Simulation summary

According to harmonic transition-state theory on r2SCAN+rVV10//rev-vdW-DF2, AlH(CH3)2* → AlH(CH3)* + CH3* on Al-terminated NiAl(100) (remark: the same calculation in rev-vdW-DF2 missed its lab check on barriers; the saddle has no imaginary mode on a rigid slab) has a log10 k_fwd (s⁻¹) at 200 °C of 12.4, a log10 k_fwd (s⁻¹) at 300 °C of 12.4, a log10 k_fwd (s⁻¹) at 400 °C of 12.4, a log₁₀(k_−1/s⁻¹), reverse step, per site with θ = 1 for each reacting adsorbate, T = 300 °C of 6.0 and a log10 of the reaction probability per gas-surface collision at 300 °C of 0.0.
According to harmonic transition-state theory on r2SCAN+rVV10//rev-vdW-DF2, the reaction Si2H6* → SiH3SiH2* + H* on Si-terminated tetragonal MoSi2(112) precovered with 1.8 C6H6 per nm² (1.65 nm² cell) (remark: the same calculation in rev-vdW-DF2 missed its lab check on clean surfaces' barriers; DFT didn't follow the whole path) has a log10 k_fwd (s⁻¹) at 200 °C of 7.9, a log10 k_fwd (s⁻¹) at 300 °C of 8.5, a log10 k_fwd (s⁻¹) at 400 °C of 8.9 and a log₁₀ of the reaction probability per gas-surface collision at 300 °C, without blocking by the layer of -2.7.